Formula & System & Method & Remark & C_Q(¹¹⁵In) [MHz] & EFG asymmetry parameter η \\
\hline
amorphous InGaZnO$_4$ & In atom (bonded to 6 O; 3.80 Å from the defect) at an O vacancy holding two H (charge 0; as two H on metals; the missing O was bonded to 2 Ga and 1 Zn; nearest metals Ga at 1.7 Å, Ga at 1.9 Å, Zn at 2.0 Å, Zn at 3.8 Å and In at 3.9 Å) & DFT (r2SCAN) & such values missed their lab check, which had only other elements; a learned potential made the glass; the sign means little, as η is near 1 & -243 & 0.90 \\